First-principles data

[transition-state theory on rev-vdW-DF2//r2SCAN+rVV10] otherwise H-covered Si(001)-2×1, reaction GeCl4(g) → GeCl3* + Cl* (dissociative adsorption) at the two atoms of one dimer (bare Si and bare Si), 2.36 nm² cell (remark: r2SCAN+rVV10 missed its lab check on barriers): log10 of the rate constant of crossing the barrier in s⁻¹ (from the adsorbed state, 800 °C) = 11.5, log10 of the rate constant of crossing the barrier in s⁻¹ (from the adsorbed state, 1000 °C) = 11.6
[transition-state theory on r2SCAN+rVV10] silanol-terminated SiO₂(101) in the α-cristobalite structure, α_OH = 4.9 OH/nm² (single silanols only), reaction O-H* + GaMe3 → O-GaMe2* + CH4 (first ligand exchange), 1.63 nm² supercell (remark: this method missed its lab check on barriers): log10 of the rate constant of crossing the barrier in s⁻¹ (from the adsorbed state, 300 °C) = 7.6, log10 of the rate constant of crossing the barrier in s⁻¹ (from the adsorbed state, 400 °C) = 8.4